Computed values

DFT (PBEsol) predicts that the (10-11) surface of HfV6Sn6 [P6/mmm] (8.3 Å film) has a WF of 4.5 eV.
DFT (PBEsol) predicts that Ba2PdSn6 (10-10) [P-3m1, No. 164] (5.9 Å thick film) has a WF of 3.2 eV.
DFT (PBEsol) predicts that Al3CoTi4 (010) [Cm, No. 8] (7.5 Å thick film) has a WF of 3.7 eV.
DFT-LDA gives a sheet of titanous chloride [C2/c, No. 15] (thickness of 2 layers) (remark: doubtful) a WF of 5.2 eV.